amorphous indium gallium oxide with an atomic In:Ga ratio of 2:1, O atom (bonded to 3 In and 1 Ga; 3.42 Å from the defect) at an O vacancy holding one H (charge +1; as H on metal; the missing O was bonded to 4 In; nearest metals In at 2.1 Å, In at 2.1 Å, In at 2.4 Å, In at 2.5 Å and Ga at 3.4 Å) | LAK on r2SCAN geometries (remark: such values missed their lab check; a learned potential made the glass) | C_Q(¹⁷O) 3.16 MHz
aqueous conversion of [Ca(C2H3O2)(OH)(H2O)4] (capped octahedral, singlet, ligand bound by 2 carboxyl O) to [Ca(C2H3O2)(OH)(H2O)5] (capped trigonal prismatic, singlet, ligand bound by 1 carboxyl O), balanced by liquid water; ligand, in any protonation state: acetate | ωB97M-V/SMD//B3LYP-D4 with 12 explicit outer waters and a learned potential's vibrations (remark: not checked against measurements; unsure by about 10 kJ/mol) | standard Gibbs energy change at 25 °C 26.0 kJ/mol
transition state of the gas-phase protolysis ScCp2Cl + HCOOH → Sc(HCOO)CpCl + CpH, S = 0 pathway | ωB97X-D3(BJ) | imag. freq. (abs. value) 1166 cm⁻¹ | Σq_Hirshfeld (atoms of reactant 1) 0.08 e
bare Si0.5Ge0.5(100), with buckled dimers (p(2×2)), Ta atom (bonded to 5 Cl, and to Ge of the surface) of intact adsorbed TaCl5, coverage 0.82 per nm² | PBEsol ΔSCF on r2SCAN+rVV10 geometries (remark: its lab check passed, but had no case like this; one random arrangement of the alloy; partly dissociated, with a bond stretched by over 18%; its calibration, in a metal, may not carry over; less sure, as electrons probably drifted into a level that the hole pulls down; less sure for a transition metal in a compound) | Ta 4f7/2 BE (vs. E_vac of the adsorbate-free surface, one-point calibration to experiment) 30.25 eV
Ga3AlP4 (No. 215), Na atom occupying a Ga lattice site, alloy with ordered site occupancies | HSE06 hybrid DFT | d_min(Na–P), q = 0 2.62 Å | Na off-site displacement, q = 0 0.29 Å | d_min(Na–P), q = -1 2.58 Å | Na off-site displacement, q = -1 0.20 Å | d_min(Na–P), q = -2 2.56 Å | Na off-site displacement, q = -2 0.02 Å
niobium disilicide (No. 180), cobalt impurity atoms dissolved, chemical potentials bounded by the elemental phases or spontaneous vacancy formation, competing compounds not considered | RPBE on r2SCAN geometries (remark: not checked against measurements) | equilibrium E_a for interstitial diffusion from the ground-state site, Nb-rich 2.83 eV | equilibrium E_a for interstitial diffusion from the ground-state site, Si-rich 2.92 eV
gaseous SiCl3(OiPr), name: trichloro(isopropoxy)silane | G0W0@ωB97X-D3(BJ)//ωB97X-D3(BJ) (remark: not checked against measurements) | ionization energy of occupied level 16, counted from the highest, degenerate levels grouped 20.2 eV | ionization energy of occupied level 17, counted from the highest, degenerate levels grouped 22.9 eV | ionization energy of occupied level 18, counted from the highest, degenerate levels grouped 25.2 eV | ionization energy of occupied level 19, counted from the highest, degenerate levels grouped 25.5 eV | ionization energy of occupied level 20, counted from the highest, degenerate levels grouped 26.4 eV | ionization energy of occupied level 21, counted from the highest, degenerate levels grouped 31.9 eV
bixbyite In2O3 (Ia-3), N on O's site next to W on In's site, in its lowest form at each charge | HSE06 hybrid DFT (remark: the pair may not be bound; an unsure charge correction; not checked against measurements) | Ω_rel for q = +4 with E_F at the valence-band maximum 8.7 Å3 | relaxation volume ΔV_rel of the +4 charge state, Fermi energy at the conduction band edge 32.4 Å3